stannic oxide in P4$_2$/mnm, tetragonal, rutile-type lattice, shear plane (110), shear direction [001], with relaxation of all other stresses; DFT (r2SCAN); true (Cauchy) shear stress when sheared by 21%: 18.3 GPa; true (Cauchy) shear stress when sheared by 24.5%: 19.9 GPa; true (Cauchy) shear stress when sheared by 28%: 20.6 GPa; true (Cauchy) shear stress when sheared by 31.5%: 20.0 GPa
hafnium mononitride in Fm$\bar{3}$m, cubic, under (111)[11$\bar{2}$] shear, all other stress components relaxed; RPBE; true (Cauchy) shear stress when sheared by 1.4%: 2.43 GPa; true (Cauchy) shear stress when sheared by 3.5%: 6.00 GPa; true (Cauchy) shear stress when sheared by 7%: 11.5 GPa; true (Cauchy) shear stress when sheared by 10.5%: 16.8 GPa; true (Cauchy) shear stress when sheared by 14%: 21.8 GPa; true (Cauchy) shear stress when sheared by 17.5%: 25.9 GPa